First-principles data

Task: estimate the r2SCAN result for a Ga atom (bonded to 6 O; 2.75 Å from the defect) at interstitial H (charge -1; as H on metal; nearest metals In at 1.8 Å, In at 1.8 Å, Ga at 2.7 Å, Ga at 3.1 Å and In at 3.2 Å) in amorphous InGaZnO4 (remark: such values missed their lab check; a learned potential made the glass; usually not the lowest form at this charge).
Answer: quadrupole coupling C_Q of ⁷¹Ga 12.5 MHz and field-gradient asymmetry η 0.74